Computed values

With HSE06, we obtain for the (Mn_Ga + Fᵢ) complex in α-GaN (charge +2, spin 1/2, about Cs symmetry, nucleus: Ga with 4 N at 1.92 to 2.01 Å, 3.04 Å from the atom with the most spin, mean of 2 alike) (remark: may be spin-contaminated) a ⁶⁹Ga nuclear quadrupole coupling eQV_zz/h of 25.0 MHz, a η_Q of 0.21, a site spin magnetisation (Voronoi-cell integration) of 0.005 electrons, an integrated s spin density inside the atomic PAW sphere of 0.002 electrons and an integrated p spin density inside the atomic PAW sphere of 0.004 electrons.